Computed values

crystal	functional	remark	energy of the quartet relative to the doublet [kJ/mol]
gaseous Rh(CH3S)F5	r2SCAN-D4//ωB97X-D3(BJ)	spin-contaminated; a ground state's spin is unsure; a species has a lower, rearranged form	-4.0